r2SCAN+SOC predicts that neutral antisite Ag on the Pd sublattice in hexagonal PdAg (P-6m2, No. 187) (36-site supercell) has a density of states within about 0.4 eV of the Fermi level of 0.436 states/eV per atom. HSE06 gives tetragonal Pt4Cu3 (I4/mmm, No. 139) a density of states within about 0.2 eV of the Fermi level of 0.501 states/eV per atom. rev-vdW-DF2 gives a neutral Mn-on-Ag antisite in AgMnBr3 (C2/m) (30-atom cell) a calculated widest gap near the Fermi level of 1.232 eV and a calculated gap between filled and empty levels of 0.000 eV. r²SCAN predicts that AlB2-type ZrB2 has a density of states within about 0.4 eV of the Fermi level of 0.104 states/eV per atom. HSE06 gives tetragonal La2Cr2CSi2(1 0 0) (I4/mmm, No. 139) (6.0 Å thick) a spin polarisation near the Fermi level of 43.44 % and a largest spin moment on one atom of 3.155 μB. HSE12 predicts that monoclinic KCNSe(0 1 0) (P21/c, No. 14) (11.2 Å thick) has an electron affinity of 1.35 eV. r²SCAN predicts that a Sb dopant on a Se site in tetragonal Hg4SeTe3 (P-4m2, No. 115) (substituted fraction x = 1/4) has a lattice constant a of 4.606 Å, a lattice constant c of 12.96 Å, a mean distance from the doped site to its 4 nearest neighbours of 2.733 Å and a change in volume per atom of 0.715 %. r2SCAN+SOC gives orthorhombic LaPdSn(0 0 1) (Pnma, No. 62) (7.9 Å thick) a density of states within about 0.2 eV of the Fermi level of 0.644 states/eV per atom. r2SCAN+rVV10 predicts that rhombohedral SrNiCu2Ga4 (R-3m, No. 166) has a density of states within about 0.4 eV of the Fermi level of 0.338 states/eV per atom. PBEsol gives a thin (010)-oriented layer of TiRh2 (~8 Å thick, outermost Rh replaced by Ir) a work function of 4.75 eV. r2SCAN+rVV10 predicts that Ge2TeSe2S4 (C2/m) has an energy of mixing from Ge2TeSe6 and Ge2TeS6 in the C2/m structure of 19.13 meV/atom. TPSS predicts that a neutral Ni vacancy (next to 3 Ge, 5 Ni, 3 Ru and 3 Si) in trigonal Ru2Ni5Ge2Si2 (P3m1, No. 156) (33-site supercell) has a density of states within about 0.4 eV of the Fermi level of 0.608 states/eV per atom. HSE03 gives a thin (101)-oriented layer of Mn3N2 (around 11 Å in thickness) (remark: not the ground state) a calculated band gap of 0.00 eV. LDA predicts that the (100) surface of UCuSb2 (P4/nmm) (4.3 Å film) has a density of states within about 0.2 eV of the Fermi level of 2.747 states/eV per atom, a spin polarisation near the Fermi level of 73.93 % and a largest spin moment on one atom of 1.794 μB. SCAN+rVV10 predicts that a Lu dopant on a Mg site (2-fold site) in monoclinic MgB7 (C2/m, No. 12) (substituted fraction x = 1/8) (remark: doubtful: it includes the strain energy of another functional's geometry) has a substitution energy of -1.08 eV. GAM predicts that Si substituting for Ga (next to 4 Sb) in InGa3P2Sb2 (P-4m2) (1 in 12) (remark: doubtful) has a substitution energy of 1.14 eV.